Calculated properties

* cubic GeTe (Fm-3m): GW (G₀W₀@r2SCAN) calculated electronic band gap 0.53 eV [lab value: GeTe (R3m): optical gap 0.5 eV]
* GeSi2 (Imma), -1% uniaxial strain along [010]: GFN1-xTB (tight binding) calculated electronic band gap 0.26 eV
* monoclinic InZnAs₂ (P2/m), using the InAuAs₂ cell parameters: BEEF-vdW calculated electronic band gap 0.00 eV
* orthorhombic Be₄SO₃ (Amm2), (001) in-plane biaxial strain of +2%, no out-of-plane cell relaxation: HISS calculated electronic band gap 4.94 eV
* rhombohedral InTi₂AlSb₄ (R3m): HISS calculated electronic band gap 0.00 eV
* orthorhombic SrPb₄S₅ (Immm): HSE06 hybrid DFT calculated electronic band gap 1.49 eV
* ZrGe (Cmcm), -3% biaxial strain in the (001) plane: HSE06 hybrid DFT calculated electronic band gap 0.00 eV [lab value: unstrained ZrGe (Pnma): band gap 0 eV (metallic, no gap)]
* tetragonal RuIrGa₂ (P4/mmm): HSE06 hybrid DFT calculated electronic band gap 0.00 eV
* rhombohedral CaIn₂B₂O₇ (R32), under an applied pressure of 2 GPa: HISS calculated electronic band gap 5.44 eV
* Ag4Au2TaNbS8 (P-4m2), -3% biaxial strain in the (001) plane: WC calculated electronic band gap 1.10 eV
* tetragonal ordered AlP₀.₂₅As₀.₇₅ (P-4m2), (001) in-plane biaxial strain of +3%, no out-of-plane cell relaxation: HSE06 hybrid DFT calculated electronic band gap 2.05 eV
* La2YSc (Pmmm): AM05 (remark: doubtful: it relaxed to a cell whose proportions differ from the given one's by over 8%) calculated electronic band gap 0.00 eV